Simulation summary

| Formula | Symmetry | System | Functional | Remark | ΔE_sub [eV] |
|---|---|---|---|---|---|
| aluminium carbide | C2/m | Zn incorporated on the Al sublattice (Zn_{Al}) (site 1 of 2), +1.2% (112̄0) epitaxial strain, dopant fraction 1/16 | PBE | - | 2.57 |
| yttrium orthoaluminate | Imma | Hf incorporated on the Y sublattice (Hf_{Y}), on 1 of 8 sublattice sites | AM05 | doubtful: it includes the strain energy of another functional's geometry | 3.38 |
| ordered WS₁.₅Te₀.₅ | P3m1 | P incorporated on the S sublattice (P_{S}) (site 3 of 3), on 1 of 12 sublattice sites | LDA | doubtful: it includes the strain energy of another functional's geometry | 1.51 |
| Ac₂BrClO₂ | P4mm | Se incorporated on the Cl sublattice (Se_{Cl}), on 1 of 4 sublattice sites | LDA | doubtful: it includes the strain energy of another functional's geometry | 3.41 |